Computed values

CaNp<sub>2</sub>O<sub>8</sub>Sr [C2/m, #12] by r²SCAN+U -> enthalpy of formation -3.16 eV atom⁻¹
Ni<sub>8</sub>Rh<sub>2</sub>Zn [C2/m, #12] by r2SCAN -> enthalpy of formation -0.03 eV atom⁻¹
AgS<sub>2</sub>V [C2/m, #12] by r2SCAN -> enthalpy of formation -0.81 eV atom⁻¹
DyPd2In [Fm-3m] by r2SCAN -> enthalpy of formation -0.89 eV atom⁻¹
C<sub>18</sub>H<sub>12</sub>N<sub>2</sub>O<sub>4</sub>Zn [P-1, #2] by r²SCAN+rVV10 -> enthalpy of formation -0.23 eV atom⁻¹
LiSrAgGeS4 [I-4] by r2SCAN -> enthalpy of formation -1.16 eV atom⁻¹
KMnTe<sub>2</sub> [I-4m2, #119] by r²SCAN+rVV10 -> enthalpy of formation -0.72 eV atom⁻¹
Cl<sub>8</sub>CuNa<sub>2</sub>Pu [P-1, #2] by r²SCAN+rVV10 -> enthalpy of formation -1.77 eV atom⁻¹
Bi<sub>2</sub>CaO<sub>8</sub>Ta [Cmmm, #65] by r2SCAN -> enthalpy of formation -1.99 eV atom⁻¹
C<sub>17</sub>H<sub>19</sub>NO<sub>2</sub>S [Cc, #9] by r²SCAN+rVV10 -> enthalpy of formation -0.16 eV atom⁻¹
NbCoB [Pnma] by r2SCAN -> enthalpy of formation -0.52 eV atom⁻¹
LaCuF6 [R-3m] by r2SCAN -> enthalpy of formation -3.05 eV atom⁻¹
yttrium selenide fluoride [P6<sub>3</sub>/mmc, #194] by r2SCAN -> enthalpy of formation -3.18 eV atom⁻¹
Er2SiO5 [P21/c] by r2SCAN -> enthalpy of formation -3.69 eV atom⁻¹
La3Mg4Ga4 [Immm] by r2SCAN -> enthalpy of formation -0.53 eV atom⁻¹
Cl<sub>5</sub>Sc [P2/m, #10] by r²SCAN+rVV10 -> enthalpy of formation -1.68 eV atom⁻¹